the reaction Rh(EtCp)(chd)* + O* → Rh(cyclo[C(CHCH3)CHCHCHCH])(chd)* + OH* on Rh(100), chd: 1,3-cyclohexadiene by harmonic transition-state theory on r2SCAN+rVV10//rev-vdW-DF2 (remark: the same calculation in rev-vdW-DF2 missed its lab check on barriers; a bond is so stretched that an adsorbate may be little more than its pieces; an adsorbate's ring lies on the surface, and has nearly left its metal) => log10 of the backward rate constant in site⁻¹ s⁻¹ at 300 °C and unit coverages -25.0
reaction Ni(dmap)* → Ni* + dmap* on Ni/Si-terminated NiSi(111) precovered with 10.4 O per nm², 1.16 nm² cell, dmap: 1-dimethylamino-2-propoxide by harmonic transition-state theory on r2SCAN+rVV10//rev-vdW-DF2 (remark: the same calculation in rev-vdW-DF2 missed its lab check on clean surfaces' barriers; the surface itself rearranges; the layer rearranges into a lower form than its reference; an adsorbed atom has sunk below the surface; the layer has a lower arrangement that the search missed; the search may have missed a lower arrangement of the layer; may include a further rebuilding of the surface; only an estimate, as no saddle converged; may be too fast, as any rise to the separated fragments isn't counted) => log10 of the backward rate constant in site⁻¹ s⁻¹ at 300 °C and unit coverages -0.9
bond-breaking step HCOOH* → HCOO* + hydrogen adatom on ruthenium (10-15) with a preadsorbed C2H5 density of 5.9 nm⁻², in-plane cell area 1.35 nm² by harmonic transition-state theory on r2SCAN+rVV10//rev-vdW-DF2 (remark: the same calculation in rev-vdW-DF2 missed its lab check on clean surfaces' barriers; the layer rearranges into a lower form than its reference; the layer rearranges into a higher form than its reference, and a lower one may exist; the layer has a lower arrangement that the search missed; the search may have missed a lower arrangement of the layer) => log10 of the backward rate constant in site⁻¹ s⁻¹ at 300 °C and unit coverages 0.1